| Crystal | Space group | Case | experiment | Functional | Remark | Result |
|---|---|---|---|---|---|---|
| two-layer pseudowollastonite (calcium metasilicate) | - | Sb incorporated on the Si sublattice (SbSi) (site 1 of 2), substituted fraction x = 1/6 | - | SevenNet-0+D3(BJ) (machine-learned potential) | - | substitutional energy 6.06 eV |
| ordered GaSe₀.₅S₀.₅ | P2/m | 2D form, 2L | - | rVV10 | - | CBM effective mass 0.16 m_e |
| NaZr₂AsTe₂ | R-3m | Hf incorporated on the Zr sublattice (HfZr), substituted fraction x = 1/8 | - | rev-vdW-DF2 | - | near-Fermi-level density of states (DOS, window half-width ≈ 0.4 eV) 0.317 states/eV per atom |
| wadsleyite (Mg2SiO4) | Imma | - | Mg2SiO4 (forsterite, Pnma): band gap = 7.8 eV | MS-PBEl | - | theoretical largest energy gap near the Fermi level 5.358 eV; theoretical HOMO-LUMO energy gap ΔE_HL 5.358 eV |
| Ca₅MgS₆ | C2/m | - | - | hybrid DFT (HSE06) | - | theoretical VBM–CBM gap 3.54 eV |
| Sn₂PtS₄Se₂ | - | 2D form | - | DFT (LDA) | doubtful | EA 5.11 eV |
| MgHfSn2 | R-3m | (10-10) surface, 4.8 Å film | - | hybrid DFT (HSE06) | - | work function Φ 4.17 eV |
| HfZrTiSnS₈ | P2/m | - | - | HSE06+D3(BJ) | - | theoretical VBM–CBM gap 0.77 eV |
| Sr₂MoAlO₆ | Fm-3m | neutral Al vacancy defect (VAl), 40-atom supercell | - | HISS | - | total magnetic moment per cell 1 μ_B; maximum site-projected spin moment 0.232 μ_B |
| HfNiSi2 | P4/nmm | (100) surface, 3.7 Å film | - | PET-OMat-S (machine-learned potential) | - | surface energy per unit area 1.74 J/m^2 |
| ordered GeSe₀.₂₅Te₀.₇₅ | Cm | neutral Te vacancy defect (VTe) (site 1 of 3), 32-atom supercell | - | hybrid DFT (HSE06) | - | theoretical largest energy gap near the Fermi level 0.516 eV; theoretical HOMO-LUMO energy gap ΔE_HL 0.516 eV |
| Cd2InSbO6 | R3 | neutral Sb-on-Cd antisite (6-fold site), 30-atom cell, from the pure elements | - | BLYP | doubtful: it includes the strain energy of another functional's geometry | E_form 1.78 eV |